DFT results

Calculations on HfIrCoIn [Imm2, No. 44] with vdW-DF2 yield a DOS within ~0.4 eV of EF of 0.444 states/eV per atom, a spin polarisation of the electronic states near the Fermi level of 32.80 % and a largest local spin magnetic moment μ_spin of 0.976 μ_B.

Calculations on Zr3C2O [C2/m, No. 12] with PBEsol yield a lowest zone-center optical phonon frequency (negative if imaginary) of 174.0 cm^-1.